isolated system of one neutral hydrogen atom and one neutral strontium atom, CM-frame energies, classical scattering off the repulsive wall of the lowest electronic state found | scalar-relativistic Hartree-Fock (remark: not checked against measurements) | momentum-transfer cross section at 100 eV 1.14 Å² | momentum-transfer cross section at 300 eV 0.483 Å² | momentum-transfer cross section at 1000 eV 0.157 Å² | momentum-transfer cross section at 3000 eV 0.0494 Å²
isolated system of one neutral lithium atom and one neutral bismuth atom, CM-frame energies, classical scattering off the repulsive wall of the lowest electronic state found | scalar-relativistic r2SCAN (remark: not checked against measurements) | momentum-transfer cross section at 100 eV 2.50 Å² | momentum-transfer cross section at 300 eV 1.34 Å² | momentum-transfer cross section at 1000 eV 0.584 Å² | momentum-transfer cross section at 3000 eV 0.244 Å²